Simulation summary

At the LAK on r2SCAN geometries level, a Ga atom (bonded to 4 O at 1.81 to 1.89 Å) (the 3rd highest in coupling of 4 such) in low-density non-crystalline InGaZnO4 (mass density 4.75 g/cm³) (defect-free, quenched sample 8) (remark: such values missed their lab check; a learned potential made the glass; the sign means little, as η is near 1) shows a quadrupole coupling C_Q of ⁷¹Ga of 9.5 MHz.